revPBE run on (0001) Cu2Al3 surface (space group P-3m1, trigonal), d_slab = 15.2 Å finished: electronic density of states near the Fermi level (within about 0.2 eV) = 0.332 states/eV per atom
PBE run on TiSiO4 (space group Cmmm), (100) surface, 9.5 Å film finished: surface energy = 0.70 J/m^2
PBEsol run on (1 1 0) rock-salt InN surface (space group Fm-3m, cubic), d_slab = 16.5 Å finished: electronic density of states near the Fermi level (within about 0.2 eV) = 0.111 states/eV per atom
MACE-MPA-0 (machine-learned potential) run on HfTa7C5 (space group R3m, rhombohedral) finished: GH = 101.6 GPa, Young's modulus (Voigt–Reuss–Hill average) = 269.4 GPa, frequency of the highest optical mode at Γ in the computed cell = 665.3 cm^-1, enthalpy of mixing ΔH_mix from the R-3m end members Hf8C5 and Ta8C5 = -4.602 meV/atom
PBE run on wurtzite GaP (space group P6_3mc, hexagonal), neutral gallium vacancy, 36-atom simulation cell, Ga-rich chemical potentials (remark: doubtful) finished: E_f = 4.12 eV
PBE+D3 run on epsilon-Ag3Sn (space group Pmmn), (100) surface, 7.3 Å film finished: electronic density of states near the Fermi level (within about 0.2 eV) = 0.319 states/eV per atom
revPBE+D3(BJ) run on ordered AlAs0.25P0.75 (space group P-43m, cubic) finished: calculated Vickers hardness (empirical relation) = 6.865 GPa, longitudinal sound velocity vl (polycrystalline) = 7.296 km/s, polycrystalline transverse sound velocity = 4.033 km/s, Debye temperature from elastic wave velocities = 489.0 K
r²SCAN run on (1 1 1) L12 Fe3Ga surface, d_slab = 6.3 Å finished: magnetization M = 1.97 μ_B/atom